DFT results

We ran ωB97M-V//ωB97X-D3(BJ) on the gas-phase ion-pair formation e⁻ + ZrCl(OEt) → Zr(OEt)⁺ + Cl⁻ + e⁻ (remark: not checked against measurements; a ground state's spin is unsure) and found that its thermochemical threshold Eth(0 K) is 7.44 eV.

We ran r2SCAN on HSE06 geometries on a N interstitial defect in baddeleyite (ZrO2) (charge +2, spin 1/2, about C1 symmetry, nucleus: Zr with 7 O at 2.03 to 2.28 Å, 2.96 Å from the atom with the most spin) (remark: the isotropic part lacks core polarization; in a test radical the isotropic part was over 25% off the all-electron value) and found that its axial hyperfine parameter b of ⁹¹Zr (defined by A∥ = a + 2b) is -1.94 MHz.

When the gas-phase dissociative electron attachment e⁻ + MeCp → C6H6 (SMILES CC1=CC=C[C]1) + H⁻ (parent molecule: methylcyclopentadienyl radical) is calculated with B2GP-PLYP-D3(BJ)//ωB97X-D3(BJ) (remark: not checked against measurements), the thermochemical threshold Eth(0 K) is 4.30 eV.

When gaseous AlMe(NSi2H6) (name: (disilylamido)(methyl)aluminium) is calculated with ωB97M-V//ωB97X-D3(BJ) (remark: not checked against measurements), the adiabatic IP (cation undergoes rearrangement) is 6.00 eV.

We ran r²SCAN on S substituting for O in MgO (net spin 0 μB at charge +4 and 1 μB at charge +3) (remark: one charge is never the lowest (negative U); the spin is unsure; an unsure charge correction; one charge would lose its carrier to a band; such energies were too low in their lab check) and found that its classical (Franck-Condon) emission energy for radiative electron capture at charge +4 is 2.45 eV and its vertical valence-band-to-defect transition energy, initial charge +4 is 3.24 eV.

When a 5-atom Mo cluster adsorbed on Si(111) whose top Si atoms each carry one CH3 (lowest heaped or upright form) is calculated with r2SCAN+rVV10, the minimum Mo–Mo distance within the cluster is 2.25 Å, the shortest distance to a surface H atom is 2.10 Å, the Bader charge transfer from the cluster to the support (positive when the cluster loses electrons) is 0.21 e, the net spin magnetisation of the cluster by Hirshfeld partitioning is 0.0 μ_B and the cluster–support adhesion energy, E_adh (gas-phase cluster fixed in the adsorbed geometry as reference, positive for binding) is 1.34 eV.

We ran r²SCAN on a pair made of a F interstitial defect and a H interstitial defect in low quartz (SiO2) (charge 0, atom: O with 1 H at 0.97 Å and 1 Si at 1.65 Å, 1.0 Å from the defect) and found that its net Bader charge on O in the ground state is -1.50 e and its defect-induced change in the Bader charge on oxygen is 0.12 e.

We ran r2SCAN+rVV10 on a free-standing α-Al2O3(11-20) slab (corundum, R-3c) with 6 cation layers (indexed on a 4.8 × 4.8 × 13.0 Å cell, bare) (remark: not checked against measurements) and found that its surface energy σ (mean of both faces) is 2.53 J m⁻², its energy relative to the bulk α (corundum, R-3c) phase is 468.3 meV per cation and its vacuum-level difference ΔE_vac between the two sides (absolute value) is 0.00 eV.

When a Mn substitutional in Mo is calculated with RPBE (remark: a doubtful electronic state; the same calculation in PBEsol missed its lab check), the V_rel is -2.5 Å^3, the slope of the defect formation energy versus biaxial strain in the (110) plane (tensile positive) is 44 meV/% and the formation energy change per unit tensile strain under [100] uniaxial stress is 20 meV/%.

When the reaction (CH3)3CN* → CH3C(CH2)(CH3)N* + H* on Mo/N-terminated β-Mo2N(001) is calculated with rev-vdW-DF2, the C–H distance in the transition state, breaking bond is 1.50 Å, the ν‡ (magnitude of the imaginary frequency, fixed slab) is 966 cm^-1, the net Bader charge of the adsorbate at the transition state is -1.18 e and the ZPE correction to the forward barrier is -0.16 eV.

We ran r2SCAN+rVV10 on a single Au adatom at a close-packed step of Cu(100) and found that its first-neighbour Cu distance at the step foot is 2.55 Å, its Bader charge at the step's foot is -0.41 e and its Hirshfeld spin moment, absolute value, at the step's foot is 0.00 μ_B.

When Er-doped tetragonal (P42/nmc) HfO2 with Er on 18.8% of cation sites and compensating vacancies on 4.69% of O sites (stress-free, one quasi-random Hf26Er6O61 cell) is calculated with r2SCAN+rVV10 (remark: this method missed its lab check; the tetragonal cell is distorted, and is tetragonal only on average; the cell is held, and may deform if free; nearer to cubic than to tetragonal), the mean static k value at fixed strain is 37.0, the lowest principal static κ at fixed strain is 24.8, the intermediate principal component of the static permittivity tensor (clamped) is 27.2 and the highest principal static relative permittivity at constant strain is 59.0.